Simulation summary

compound, space group, case, functional, strain normal to the (001) plane [%]
Zr₃GeO₈, "I-42m, #121", "biaxial ε_∥ = -0.8%, (001) plane", DFT (PBE), 0.605
Ti3Cu2Al2, I4mm, -4.5% biaxial strain in the (001) plane, r2SCAN meta-GGA, 5.519
tetragonal tungsten silicide, "I4/mmm, #139", "biaxial ε_∥ = +1%, (001) plane", DFT (PBE), -0.332
In3PAs2, I-4m2, +1.5% biaxial strain in the (001) plane, DFT (PBEsol), -1.744
Li₃Cr₂Zn₃, "P4mm, #99", "biaxial ε_∥ = +1.5%, (001) plane", DFT (PBE), -2.292
Sr₂MnO₄, "I4/mmm, #139", "biaxial ε_∥ = +0.8%, (001) plane", DFT (PBE), -0.537
SnGeC₁₄, "P-4m2, #115", "biaxial ε_∥ = -0.5%, (001) plane", DFT (PBE), 0.240
FeCo₂NiB₂, "Cm, #8", "biaxial ε_∥ = +2%, (001) plane", DFT (PBE), -1.995
Ba₂SrSn₃O₉, "P4/mmm, #123", "biaxial ε_∥ = +1.5%, (001) plane", DFT (PBEsol), -0.816
K₃RbSeTe₄, "Imm2, #44", "biaxial ε_∥ = -1%, (001) plane", DFT (PBE), 0.514
Al₄P₃As, "I-42m, #121", "biaxial ε_∥ = +1%, (001) plane", DFT (PBEsol), -1.047
Sr₂TiNbO₆, "I4/m, #87", "biaxial ε_∥ = +1%, (001) plane", DFT (PBE), -0.629
CoPt2NiAl4, Amm2, +4.5% biaxial strain in the (001) plane, DFT (PBEsol), -4.110
HfZr₂TiO₈, "P-42m, #111", "biaxial ε_∥ = +1.5%, (001) plane", DFT (PBE), -1.074
Nb3MoCo12, P4/mmm, -1% biaxial strain in the (001) plane, DFT (PBE), 0.909
Ta₂Se₈I, "I422, #97", "biaxial ε_∥ = -0.8%, (001) plane", DFT (PBE), 0.084
kesterite copper zinc tin sulphide, -, "biaxial ε_∥ = -0.8%, (001) plane", DFT (PBEsol), 1.025
Ba2RuNbO6, P4/mmm, +3% biaxial strain in the (001) plane, DFT (PBE), -1.471
stannite-type Cu₂ZnGeTe₄, -, "biaxial ε_∥ = +0.8%, (001) plane", DFT-LDA, -0.977
Hf₂Nb₂CrN₅, "I4/mmm, #139", "biaxial ε_∥ = +1.2%, (001) plane", DFT (PBEsol), -0.648
KMgSb, P4/nmm, -2% biaxial strain in the (001) plane, DFT (PBE), 1.540
ZrNbCN, "P4/mmm, #123", "biaxial ε_∥ = -0.5%, (001) plane", DFT (PBEsol), 0.148
Li₆SiWTe₈, "P-42m, #111", "biaxial ε_∥ = +1.6%, (001) plane", DFT (PBE), -0.429
BaYAgCuO₅, "P4mm, #99", "biaxial ε_∥ = -0.5%, (001) plane", DFT (PBE), 0.651
AgCoAl, "I4mm, #107", "biaxial ε_∥ = +3%, (001) plane", DFT (PBEsol), -3.916
chalcopyrite CuGaSe2, I-42d, +1.6% biaxial strain in the (001) plane, DFT (PBEsol), -1.947
BeO, P42/mnm, -2% biaxial strain in the (001) plane, DFT (PBEsol), 1.116
CuSn₃O₄, "P4mm, #99", "biaxial ε_∥ = +3%, (001) plane", r²SCAN+rVV10, -3.083
In5N2Sb3, I-4m2, +0.8% biaxial strain in the (001) plane, DFT (PBE), -1.206
Sn₂GeSi, "P-4m2, #115", "biaxial ε_∥ = -0.5%, (001) plane", DFT (PBEsol), 0.469
TiPtSiGe, Pmc21, +3% biaxial strain in the (001) plane, r2SCAN meta-GGA, -3.223
hafnium zirconate (HfZrO₄), "P-4m2, #115", "biaxial ε_∥ = +0.75%, (001) plane", DFT-LDA, -0.311